DFT results

compound & symmetry & theory & remark & highest phonon wavenumber at q = 0 (without LO–TO splitting) [cm⁻¹] & measured \\
\hline
Co$_{2}$GaAs & P2$_{1}$ & PBE & without LO-TO splitting & 294 & - \\
yttrium niobate & P2/c & MACE-MPA-0 (machine-learned potential) & without LO-TO splitting & 756 & YNbO4 (M fergusonite (monoclinic), C2/c): highest zone-centre phonon = 815 cm⁻¹ (powder, Raman-active modes only, Raman spectroscopy) \\
CdZn$_{4}$S$_{5}$ & R3m & Stillinger-Weber (force field) & without LO-TO splitting & 463 & - \\
CdSnPAs & R3m & PET-OMat-S (machine-learned potential) & without LO-TO splitting & 265 & - \\